Computed values

r²SCANh run on Ga4GeSb2Te in I-42m, substitutional phosphorus on the antimony site (P_Sb), 1 out of 10 finished: calculated largest energy gap near the Fermi level = 1.113 eV, calculated ε(lowest unoccupied) − ε(highest occupied) = 1.113 eV
mBEEF run on CdHgTe2 in P3m1, substitutional aluminum on the cadmium site (Al_Cd) (site 3 of 3), 1 out of 9 (remark: doubtful: it includes the strain energy of another functional's geometry) finished: energy of substitution = 0.35 eV